Li4CdGe2Te2Se5 in Cc by derived from HSE06, and from the study of doping limits (r2SCAN+rVV10, against HSE06's band edges) -> doping-limit window width 0.55 eV